Zn2Pd3Pt3 in Pmmm by GGA-PBEsol → D(E) averaged from about 0.2 eV below to about 0.2 eV above EF 1.038 states/eV per atom
Ca2TaO3 in Immm, at p = 16 GPa by mBEEF → D(E) averaged from about 0.2 eV below to about 0.2 eV above EF 0.354 states/eV per atom